| crystal | space group | system | functional | remark | result |
|---|---|---|---|---|---|
| β-Si3N4(0001) with 6.0 NH2 and 6.0 NH per nm² | - | etch step (*N)2(*NH)SiF + H2O(g) + H2O(g) → (*N)2SiF(OH)···*NH2 + H2O(g) (H2O adding across the Si-N back bond (to *NH), with a second H2O as the proton's relay), 1.50 nm² cell | transition-state theory on ωB97M-V//r2SCAN+rVV10 | r2SCAN+rVV10 missed its lab check on barriers; a lower path may exist | log10 k$_{ads}$→TS (s⁻¹) at 25 °C, adsorbed state as reactant -17.9; log10 k$_{ads}$→TS (s⁻¹) at 250 °C, adsorbed state as reactant -5.3; log10 k$_{ads}$→TS (s⁻¹) at 600 °C, adsorbed state as reactant 1.3 |
| amorphous In-Ga-Zn oxide (In:Ga:Zn = 2:1:2) | - | O atom (bonded to 2 Ga and 2 Zn; 2.64 Å from the defect) at an O vacancy holding one H (charge +1; as H on metal; the missing O was bonded to 1 In and 2 Ga; nearest metals Ga at 2.1 Å, Ga at 2.4 Å, In at 2.7 Å, Zn at 3.2 Å and Zn at 3.2 Å) | DFT (r2SCAN) | not checked against measurements; a learned potential made the glass; without the cell's charged background, about 0.2 eV higher per unit of positive charge; with the core hole its sign may differ | ΔE$_{B}$(O 1s, initial state) with respect to the pristine-film O average 0.63 eV; ΔE$_{B}$(O 1s, initial state) with respect to the same site in the defect-free cell 0.22 eV |
| aqueous-phase reaction of NH$_{2}$O⁻ with SiH(SiH$_{3}$)$_{2}$-SiH$_{3}$ (Si cluster model) that breaks the Si-Si bond | - | 3 further explicit waters, etchant at 1 mol/L, associative path | LC-ωPBE-D3(BJ)/SMD//B3LYP-D4 | this method missed its lab check; the change with temperature is unreliable | log10 of the per-bond transition state theory rate in s⁻¹ at 80 °C in 1 M etchant -1.1 |
| non-crystalline SiO$_{2}$ carrying 4.1 Si-CH$_{3}$ moieties per nm² | - | etch step (*O)3Si(CH3) + HF(g) + NH3(g) → (*O)2SiF(CH3) + *OH + NH3(g) (HF breaking the Si-O back bond, with NH3 as the proton's relay), at the Si that starts bonded to O at 1.62, O at 1.64, O at 1.67 and C at 1.85 Å, whose 1.62 Å bond breaks, 1.45 nm² cell | r2SCAN+rVV10 | one patch of a glass that a learned potential made; one site of one small amorphous model | vibrational zero-point correction to ΔE‡ with respect to the pre-reaction adsorption complex 0.01 eV; ZPE correction to E$_{TS}$ (referenced to the separated reactants) 0.17 eV; ZPE contribution to E$_{coads}$ of both molecules before reaction 0.16 eV |
| rearranged model of amorphous InGaZnO$_{4}$ with OH termination in which chlorine replaces 3.4 OH groups per square nanometer | - | reaction OH(surface) + HCl(g) → Cl(surface) + H2O(g), 1.16 nm² cell | RPBE//r2SCAN+rVV10 | not checked against measurements; a rebuilt layer, which a real surface needn't reach; one patch of a glass that a learned potential made | mean reaction energy between zero coverage and this coverage -0.65 eV; mean energy change of the reaction on going from 1.7 nm⁻² to this coverage -0.53 eV |
| reaction SiF$_{3}$(OAc)(g) → SiF$_{2}$(OAc)(g) + F(g) | - | - | ωB97M-V//ωB97X-D3(BJ) | not checked against measurements | bond dissociation energy (BDE) at 0 K 7.01 eV |
| silicon (Si) | Fd$\bar{3}$m | cleavage through a sheet of Sb on Si sites in the (111) plane, 1.95 Sb per nm² or 1 per 4 primitive cells of the plane, neutral cell, cut between atomic planes 2.36 Å apart | DFT (r2SCAN) | - | largest site magnetic moment with the two halves pulled rigidly apart by 0.9 Å 0.11 μ_B; largest site magnetic moment with the two halves pulled rigidly apart by 1.4 Å 0.19 μ_B; largest site magnetic moment with the two halves pulled rigidly apart by 2.2 Å 0.25 μ_B; largest magnetic moment on any atom after complete rigid separation 0.26 μ_B |
| an isolated pair of neutral Ti and Fe atoms | - | lowest electronic state found | scalar-relativistic r2SCAN | - | energy gap between the two lowest electronic configurations found at 1.3 Å 0.97 eV |
| amorphous HfO2 with 6.7 OH per nm² | - | reaction BCl3 → BCl2* + Cl*, 1.19 nm² cell, gas at 10 Pa | transition-state theory on r2SCAN+rVV10 | this method missed its lab check on sticking probabilities; includes a surface proton's move; one patch of a glass that a learned potential made; other bonds change too | log10 of the prefactor of the reaction from the adsorbed state in s⁻¹ at 250 °C 13.2; log10 k$_{fwd}$ (k$_{fwd}$ in s⁻¹, adsorbed reactant) at 250 °C 12.0 |
| α-alumina | R$\bar{3}$c | Se atom occupying an O lattice site, net spin 1 μB at charge +3 and 0 μB at charge +2, in a metastable form at charge +3 | HISS | one charge is never the lowest (negative U); such barriers missed their lab check, and real ones can be far lower | height of the crossing point above the initial-state minimum in the configuration coordinate diagram, hole capture at q = +2 0.01 eV; Marcus-theory energy barrier to hole capture, initial charge +2 0.00 eV |
| Ti(CH$_{3}$)Cl$_{3}$* → TiCl$_{3}$* + CH$_{3}$* on the Si-terminated C49-TiSi$_{2}$(021) surface (a < c < b) | - | - | harmonic transition-state theory on optB88-vdW//rev-vdW-DF2 | the same calculation in rev-vdW-DF2 missed its lab check on barriers; the surface itself rearranges; DFT didn't follow the whole path | log10 of the reverse rate constant in s⁻¹ at 300 °C, per site at unit coverages -6.7 |
| B2 NiAl | Pm-3m | Rh on Ni's site | RPBE | not checked against measurements | trace of the relaxation volume tensor 3.5 Å^3; slope of the defect formation energy versus biaxial strain in the (001) plane (tensile positive) -22 meV/%; dE_f/dε (uniaxial stress ∥ [100], tensile ε > 0) -7 meV/% |